tetragonal Zr2Co2Au (P4/mbm, tetragonal), (101) surface, 10.3 Å thick by EV93 => work function φ 3.10 eV
trigonal Ag6Mo2O7F3Cl (P3m1, trigonal), H(O) (site 2 of 3), 1/14 substitution by r²SCAN => substitutional energy 3.30 eV
orthorhombic LaYO3 (Pnma), Sr substituting for Y, 1 in 8 by r²SCAN => a 6.116 angstrom, unit-cell parameter b 8.599 angstrom, lattice parameter c 5.899 angstrom, average distance from the dopant site to its 6 nearest neighbors 2.415 angstrom, volumetric strain based on volume per atom 1.550 %
rhombohedral Ag2Al3 (R-3m, rhombohedral), (0001) surface, 10.8 Å thick by r²SCAN => work function φ 4.38 eV
trigonal La2Zn3Al6 (P31m, trigonal), Zr(La), 1/6 substitution by HSE => substitutional energy 1.55 eV
triclinic TaMo3Se4Te4 (P1, triclinic), neutral v(Se) (site 2 of 4), 24 atoms/cell by r2SCAN+SOC => density of electronic states g(E) within roughly 0.4 eV on either side of the Fermi level 0.153 states/eV per atom
monoclinic SrMg5Te6 (C2/m, monoclinic) by M11 => computed band gap 6.33 eV
Co5NiGa6, (010) film, about 12 Å thick ({110} on the underlying cubic axes), with Ru for the outermost Co by r²SCAN => work function φ 4.81 eV
LaAlTaNbO8 (P2) by TASK (remark: doubtful) => directional harmonic mean hole mass ⟨1/m_h*⟩⁻¹ 1.348 m₀
trigonal Ba6Pd2Zn (P-31m, trigonal), (11-20) surface, 7.9 Å thick by r²SCAN => mean nearest-neighbor separation 3.054 angstrom, film thickness (nucleus to nucleus) 6.278 angstrom, minimum interatomic distance 2.973 angstrom
Au4Ag3Cd2 (C2/m) by GGA-PBEsol => ΔE_f -0.13 eV/atom
Pb2Sn2Se3Te (Pmmm), Bi substituting for Sn, 1 in 8 by GGA-PBEsol (remark: doubtful) => substitutional energy 0.47 eV
Hf3ZrO8 (Amm2), neutral O vacancy (site 4 of 6), 24-atom cell by B1WC => computed maximum gap around the Fermi energy 3.129 eV, computed HOMO-LUMO gap 2.359 eV
Ni5Al (P-62m), (10-10) surface, 11.2 Å film by r²SCAN => surface formation energy 2.53 J/m2
rhombohedral Cd5ZnS3Se3 (R3, rhombohedral), neutral v(Cd) (site 1 of 3), 24 atoms/cell by r²SCAN (remark: doubtful: the moment doesn't fit the electron count, so bands are partly filled on this k-mesh) => net magnetic moment of the simulation cell (spin only) 1.426 Bohr magnetons, largest on-site spin moment 0.279 Bohr magnetons
tetragonal Sc2CoAl4Ge2 (I4/mmm, tetragonal), (100) surface, 6.0 Å thick by HISS (remark: doubtful: it includes the strain energy of another functional's geometry) => surface formation energy 1.60 J/m2
trigonal InSiS3 (P-31m, trigonal), two-dimensional (2D) nanosheet, 3L by rev-vdW-DF2 => electron affinity χ 5.02 eV
CaPd6In6 (C2/m) by r²SCAN => a 10.69 angstrom, unit-cell parameter b 9.743 angstrom, lattice parameter c 5.610 angstrom
tetragonal HfNbRh6 (P4/mmm, tetragonal), neutral Nb(Rh) (site 2 of 2), 32 atoms/cell by BEEF-vdW => density of electronic states g(E) within roughly 0.4 eV on either side of the Fermi level 0.740 states/eV per atom
orthorhombic Ca2LaRh (Cmcm, orthorhombic), (110) surface, 11.2 Å thick by vdW-DF3-opt1 => work function φ 3.04 eV
gamma-lithium iron(III) oxide, (001) surface, 4.1 Å thick by DFT-LDA => density of electronic states g(E) within roughly 0.2 eV on either side of the Fermi level 0.416 states/eV per atom, DOS spin polarization near E_F -31.65 %, largest on-site spin moment 3.398 Bohr magnetons
YRhAuAg (Pmmm), Hg substituting for Au, 1 in 8 by GGA-PBEsol => substitutional energy 0.88 eV
monoclinic ordered W0.25Mo0.75SeTe (Cm, monoclinic) by r2SCAN+D3(BJ)-ATM => computed E_g^dir 1.310 eV
monoclinic ordered Zn0.5Cd0.5GePAs (C2, monoclinic) by AM05 => CBM effective mass 0.04 m₀